compound & space group & case & method & remark & formation energy E_f [eV] \\
\hline
CaHfV2O8 & I-4m2 & neutral vacancy on the oxygen sublattice (site 1 of 2), 36-atom cell, μ_i = μ_i(pure element) & optB88-vdW & doubtful: it includes the strain energy of another functional's geometry & 6.03 \\
LaRhZn11 & P-1 & neutral vacancy on the zinc sublattice (next to 2 Rh and 8 Zn), 26-atom cell, μ_i = μ_i(pure element) & HSE06 & doubtful: it includes the strain energy of another functional's geometry & 1.41 \\
PtPdGe4 & R-3m & neutral vacancy on the germanium sublattice (next to 1 Pd and 3 Pt), 24-atom cell, μ_i = μ_i(pure element) & MACE-MPA-0 (machine-learned potential) & - & 0.71 \\
Hf4ZrS9Te & P3m1 & neutral vacancy on the hafnium sublattice (site 1 of 4), 45-atom cell, μ_i = μ_i(pure element) & r2SCAN+rVV10+SOC & doubtful: it includes the strain energy of another functional's geometry & 4.75 \\
CrCuAl2 & P4/mmm & neutral vacancy on the chromium sublattice, 32-atom cell, μ_i = μ_i(pure element) & optB88-vdW & doubtful: it includes the strain energy of another functional's geometry & -0.20 \\
TaFe4Au & F-43m & neutral Au vacancy, 24-atom cell, from the pure elements & PET-OMat-S (machine-learned potential) & - & 2.47 \\
phosphorus pentabromide (PBr5) & Pbcm & neutral vacancy on the phosphorus sublattice, 48-atom simulation cell, Br-rich chemical potentials & r²SCAN & doubtful: it includes the strain energy of another functional's geometry & -0.22 \\
In6AlSb7 & Imm2 & neutral vacancy on the indium sublattice (site 3 of 3), 28-atom cell, μ_i = μ_i(pure element) & r2SCAN+SOC & doubtful: it includes the strain energy of another functional's geometry & 2.80 \\
TaSnPt2Se8 & Pm & neutral antisite tantalum on the platinum sublattice (site 1 of 2), 24-atom cell, μ_i = μ_i(pure element) & r2SCAN+D3(BJ) & - & -1.14 \\
filled skutterudite BaFe4Sb12 & - & neutral vacancy on the antimony sublattice, 34-atom cell, μ_i = μ_i(pure element) & AM05 & doubtful: it includes the strain energy of another functional's geometry & 3.05 \\
Cs5HF4 & I4/m & neutral vacancy on the cesium sublattice (next to 4 F and 2 H), 30-atom cell, μ_i = μ_i(pure element) & r²SCAN & - & 3.26 \\
BiSF & P6_3mc & neutral native sulfur interstitial, 24-atom cell, μ_i = μ_i(pure element) & SCAN+rVV10 & doubtful: it includes the strain energy of another functional's geometry & 0.64 \\
Pb5Sn2Se7 & Immm & neutral Sn-on-Se antisite (site 4 of 4), 28-atom cell, from the pure elements & HSE06 & doubtful: it includes the strain energy of another functional's geometry & 3.00 \\
Y4Rh3Au & P4/mmm & neutral vacancy on the yttrium sublattice (14-fold site), 32-atom cell, μ_i = μ_i(pure element) & PET-MAD-S 1.6 (machine-learned potential) & - & 3.21 \\
La3Rh2In3 & P-1 & neutral vacancy on the rhodium sublattice, 32-atom cell, μ_i = μ_i(pure element) & vdW-DF2 & doubtful: it includes the strain energy of another functional's geometry & 0.96 \\
Cs3RbAg2P2 & Pm & neutral P vacancy (9-fold site), 32-atom cell, from the pure elements & PBEsol+D3 & doubtful: it includes the strain energy of another functional's geometry & 3.23 \\
In4Al4P3As5 & Cm & neutral antisite phosphorus on the arsenic sublattice (site 2 of 5), 32-atom cell, μ_i = μ_i(pure element) & r²SCAN & - & -0.08 \\
Y8Ge3PS4 & R-3m & neutral native yttrium interstitial, 32-atom cell, μ_i = μ_i(pure element) & HSE06 & doubtful: it includes the strain energy of another functional's geometry & 4.35 \\
RbLi2InCl6 & R-3 & neutral vacancy on the chlorine sublattice, 30-atom cell, μ_i = μ_i(pure element) & MACE-MPA-0 (machine-learned potential) & - & 2.56 \\
Sc4InAl2N7 & Cm & neutral Sc vacancy (site 2 of 4), 42-atom cell, from the pure elements & optB88-vdW & doubtful: it includes the strain energy of another functional's geometry & 8.73 \\
Sc3CuZn3Si2 & P31m & neutral vacancy on the scandium sublattice, 27-atom cell, μ_i = μ_i(pure element) & PBEsol & - & 3.61 \\
La2YLuO6 & P2_1/c & neutral antisite lutetium on the yttrium sublattice, 40-atom cell, μ_i = μ_i(pure element) & SevenNet-l3i5 (machine-learned potential) & - & -0.48 \\
In2NAs & P1 & neutral interstitial fluorine atom, 24-atom cell, μ_i = μ_i(pure element) & vdW-DF2 & doubtful: it includes the strain energy of another functional's geometry & -2.66 \\
BaCuZn2 & R-3m & neutral Cu interstitial, 32-atom cell, from the pure elements & r²SCAN & - & 0.43 \\